Simulation summary

4H-SiC (P63mc), Cu on C's site, 4H polytype, quasi-cubic (k) C site, charge +3, Cu relaxed off the site, no free-carrier scattering, 1e20 defects/cm³ by r2SCAN + T-matrix and Boltzmann transport (remark: this method missed its lab check on dopants that give free carriers; the defect's scattering is probably a little low; may not be converged in the phonon mesh) -> lattice thermal conductivity perpendicular to the c axis at room temperature 154 W/(m·K), lattice contribution to the thermal conductivity in the c direction at room temperature 136 W/(m·K)